First-principles data

[DFT (PBEsol)] amorphous SiO2 with 4.1 OH/nm², band of the bend of OH bonded to Si (the highest in wavenumber of 3 such; one mode per cell) at the reacting site before the step O-H* + SiMe3(NEt2) → O-SiMe2(NEt2)* + CH4, cell area 1.5 nm² (remark: not checked against measurements; one small patch, and a learned potential made the glass): infrared intensity (per cell, field normal to the surface) = 21 km/mol